| Compound | Symmetry | System | Functional | Remark | Result |
|---|---|---|---|---|---|
| niobium gallium carbide Nb₄GaC₂ | Cmcm, no. 63 | - | PBEsol | - | bulk modulus B0 230 GPa |
| Al₈B₁₆Bi₇CoO₄₈ | C2, no. 5 | - | r²SCAN | the magnetic order is undecided | largest atomic magnetic moment 2.76 Bohr magnetons; magnetisation μ0M 0.04 T; energetic preference for ferromagnetism over the lowest-lying alternative ordering 0.0 meV per magnetic atom |
| lanthanum thallium nitride La₂TlN | Cmcm, no. 63 | (131) slab | r²SCAN | - | specific surface energy 0.82 J m-2 |
| arsenopyrite (iron arsenic sulfide) | - | (001) slab, spin polarization neglected | r²SCAN+rVV10 | - | workfunction 5.05 eV |